First-principles data

## nickel hexachlorostannate (P-31c)
r2SCAN+U+rVV10 results
Vzz(Ni): 0.193 ×10²¹ V/m²
ηQ(Ni): 0.00
Ni quadrupolar coupling magnitude: 0.756 MHz
highest NQR transition frequency for Ni: 0.378 MHz
Vzz(Sn): 1.12 ×10²¹ V/m²
ηQ(Sn): 0.00

## Au2Lu (I4/mmm)
DFT-r2SCAN results
reflectance at 450 nm: 40 %
reflectance at 550 nm: 58 %
reflectance at 633 nm: 55 %
reflectance at 650 nm: 54 %